Simulation summary

* a-InGaZnO (In:Ga:Zn = 10:1:1), In atom (bonded to 5 O; 2.73 Å from the defect) at an O vacancy holding one H (charge +1; as H on metal; the missing O was bonded to 4 In; nearest metals In at 2.0 Å, In at 2.3 Å, In at 2.6 Å, In at 2.7 Å and Ga at 3.4 Å): HSE06 on r²SCAN geometries (remark: such values missed their lab check, which had only other elements; a learned potential made the glass) indium-115 quadrupolar coupling C_Q 383 MHz
* the reaction CH* → C* + H* on Si-terminated MnP-type RhSi(011) (axes b < a < c): optB88-vdW//rev-vdW-DF2 (remark: the same calculation in rev-vdW-DF2 missed its lab check) forward barrier E_a,fwd, referenced to the adsorbed reactant 1.43 eV
* amorphous indium gallium zinc oxide (In:Ga:Zn = 2:1:2 in atomic ratio) with interstitial oxygen: DD-PBE0 (remark: a learned potential made the glass; not checked against measurements, and a related check on crystals missed) transition energy E(0/-2), standard deviation over sites 0.23 eV, SD over sites of the (0/-2) CTL above the VBM 0.25 eV
* wurtzite AlN [P63mc], vacancy of N, charge 0, spin 1/2, about Cs symmetry, nucleus: N with 4 Al at 1.88 to 1.90 Å, 4.82 Å from the atom with the most spin, mean of 2 alike: PBEsol on HSE06 geometries ¹⁴N Fermi contact hyperfine constant 14.2 MHz, ¹⁴N anisotropic hyperfine constant b (A∥ = a + 2b) 1.47 MHz, quadrupolar coupling constant C_Q for nitrogen-14 0.19 MHz, Voronoi spin population of the atom 0.036 electrons
* zincite (zinc oxide), nitrogen-nitrogen pair (N(O)–N(O)), charge -1, spin 1/2, about Cs symmetry, nucleus: Zn with 2 N at 1.95 to 1.96 Å and 2 O at 2.01 Å, 1.95 Å from the atom with the most spin: PBEsol on HSE06 geometries (remark: the isotropic part lacks core polarization) ⁶⁷Zn isotropic hyperfine interaction A_iso -42.3 MHz, b(⁶⁷Zn) (hyperfine convention A∥ = a + 2b) 9.52 MHz
* AlY [#221]: RPBE + Boltzmann transport with electron-phonon scattering (remark: the same calculation in r2SCAN missed its lab check on Hall coefficients for a constant mean free path; the phonons aren't converged) ordinary Hall coefficient R_0 in the weak-field limit at 295 K (negative for electron-like carriers) -4.86 ×10⁻¹⁰ m³/C, μ_Hall (T = 295 K, e-ph scattering only) 22 cm² V⁻¹ s⁻¹
* indium zinc oxide (amorphous, 1 In per 1 Zn), O atom (bonded to 3 In and 1 Zn at 1.97 to 2.30 Å), quenched sample no. 4, free of defects: HSE06 on r²SCAN geometries (remark: such values missed their lab check; a learned potential made the glass; the sign means little, as η is near 1) ¹⁷O quadrupole coupling C_Q (eQV_zz/h) 1.98 MHz
* amorphous InGaZnO4 quenched at 3 K/ps, Ga atom (bonded to 4 O; 2.61 Å from the defect) at interstitial H (charge -1; as H on metal; nearest metals In at 1.8 Å, Ga at 2.1 Å, Ga at 2.6 Å, Ga at 2.8 Å and Ga at 2.8 Å): LAK on r²SCAN geometries (remark: such values missed their lab check; a learned potential made the glass; usually not the lowest form at this charge; includes a lasting rearrangement of the glass) ⁷¹Ga quadrupole coupling constant (C_Q) 14.9 MHz
* amorphous Al2O3 with 7.2 OH per nm², Cl atom (bonded to Ta; accepting an H bond from O; one of 4 alike) of intact adsorbed TaCl5, coverage 0.90 per nm²: PBEsol ΔSCF on r²SCAN+rVV10 geometries (remark: its lab check passed, but had no case like this; one small patch, and a learned potential made the glass; the surface is metastable, as it has a lower form; a bond of the surface opens) Cl 2p3/2 core-level binding energy (CLBE, from the surface's pre-adsorption vacuum level, aligned to one measured peak) 203.27 eV
* SiH2(NEt2)2 adsorbed on β-Si3N4(0001) with 6.0 NH2 and 6.0 NH per nm², coverage 0.67 per nm², intact: r²SCAN+rVV10 E_def(surface) 0.02 eV, adsorbate deformation energy 0.05 eV, interaction energy (E_int) of the distorted fragments, adsorbate and surface -0.80 eV, E_ads,nl (nonlocal dispersion part of the adsorption energy) -0.52 eV
* gas-phase reaction Al(C2H5)Br2 → AlBr2 + C2H5: r²SCAN-D4//PBE0-D3(BJ) (remark: not checked against measurements) molar reaction enthalpy at 298 K 289.1 kJ/mol
* V_O with added S near the a-HfO2/a-InGaZnO4 interface, 0.8 angstroms inside the InGaZnO4 (amorphous) from interface 1: HISS (remark: one site in one model; the glass itself may hold the carrier; the passivant doesn't stay bonded at the defect; includes a wider rearrangement of the stack; the same calculation in HSE06 missed its lab check) thermodynamic transition level ε(+4/+2) relative to the valence band maximum of amorphous InGaZnO4 2.75 eV
* gas-phase bond fission of WOCl4(OH2) yielding WOCl3(OH2) + Cl: ωB97M-V//ωB97X-D3(BJ) (remark: not checked against measurements) D_0 2.44 eV
* Nb [Im-3m], Ga on Nb's site: RPBE (remark: the same calculation in PBEsol missed its lab check) isotropic elastic dipole (positive for lattice expansion) -2.9 eV
* bare Ru(0001), C atom (in C9H9O3Ru; bonded to O and Ru; one of 3 alike) of the adsorbed product of the step Ru(dmbd)(CO)3 → C9H9O3Ru* + H* (Ru(dmbd)(CO)3 dissociates at a C-H bond of one of the diene's methyls; dmbd = 2,3-dimethylbutadiene), coverage 0.99 per nm²: r²SCAN ΔSCF on r²SCAN+rVV10 geometries (remark: not checked against measurements; the product may have lower forms) initial-state part of the C 1s shift (relative to C bonded to O and Ru in gaseous Ru(dmbd)(CO)3, after adding the adsorbate-free surface's work function) 1.16 eV
* a-InGaZnO (In:Ga:Zn = 5:1:3), O atom (bonded to 3 In at 2.04 to 2.13 Å), quenched sample no. 2, free of defects: HSE06 on r²SCAN geometries (remark: such values missed their lab check; a learned potential made the glass) ¹⁷O quadrupole coupling C_Q (eQV_zz/h) 5.19 MHz
* amorphous In-Ga oxide (In:Ga = 1:5), Ga atom (bonded to 4 O; 3.92 Å from the defect) at an O vacancy holding one H (charge -1; as H on metal; the missing O was bonded to 3 Ga; nearest metals Ga at 1.6 Å, In at 1.8 Å, Ga at 2.1 Å, Ga at 3.1 Å and Ga at 3.4 Å): HSE06 on r²SCAN geometries (remark: such values missed their lab check; a learned potential made the glass; metals trap two of the electrons, and in HSE06 such forms are almost never as stable as charge +1) ⁷¹Ga quadrupole coupling constant (C_Q) 9.6 MHz
* the gas-phase dissociative electron attachment e⁻ + SeH(OMe) → SeH + OCH3⁻: r²SCAN-D4//ωB97X-D3(BJ) (remark: not checked against measurements) 0 K thermochemical threshold energy 0.57 eV
* the aqueous cleavage of the Si-Br bond of SiH2(SiH3)-Br (a cluster model of silicon after a halogen's etch) by HF, 3 further explicit waters, etchant at 1 mol/L, associative path: LC-ωPBE-D3(BJ)/SMD//B3LYP-D4 (remark: this method missed its lab check) ΔG(separated reactants → reactant complex) at 25 °C 31.9 kJ/mol, G(adduct intermediate) − G(separated reactants) at 25 °C 4.1 kJ/mol, free energy of the product complex with respect to the isolated reactants at 25 °C -14.7 kJ/mol
* gaseous 1-C4H8, name: 1-butene: ωB97M-V without VV10//ωB97X-D3(BJ) molecular dipole moment 0.48 D, electronic contribution to the mean static polarizability 7.72 Å^3
* Si(100)-(2×1), with one H on each dimer atom, reaction [C4H9O3P]H* + HfCl4 → [C4H9O3P]HfCl3* + HCl at a full inhibitor layer of butylphosphonic acid (bound by BuPO3H2 + H* → PC4H10O3* + H2; 5.1 per nm²), 1.18 nm² cell, gas at 10 Pa: transition-state theory on rev-vdW-DF2//r²SCAN+rVV10 (remark: not checked against measurements; from a constrained structure, not a true saddle; the products lie above the transition state; with estimated vibrations) Arrhenius activation energy at 250 °C, relative to the adsorbed state 2.08 eV, log k (base 10, k in s⁻¹) for the surface reaction from the adsorbed state at 250 °C -7.8, decadic logarithm of the reaction probability per incident molecule at 250 °C -22.2
* Mo3Si (trimolybdenum silicide) [#223], (210) surface, outer planes as cut: Mo/Si/Mo/Mo4Si at depths of 0.0/0.5/1.1/1.6 Å: r²SCAN+rVV10//rev-vdW-DF2 (remark: not checked against measurements) workfunction 4.09 eV
* AlPd [#198], (110) surface, outer planes as cut: Pd/AlPd/Al/Al at depths of 0.0/0.7/1.4/1.8 Å: optB88-vdW//rev-vdW-DF2 (remark: not checked against measurements) workfunction 4.78 eV
* AlClI adsorbed on Al/Ni-terminated NiAl(110): r²SCAN+rVV10//rev-vdW-DF2 (remark: the same calculation in rev-vdW-DF2 missed its lab check; some starts fell apart, so it may be short-lived) E_f (vs. Al(s), HCl(g), HI(g), H2(g)) -3.64 eV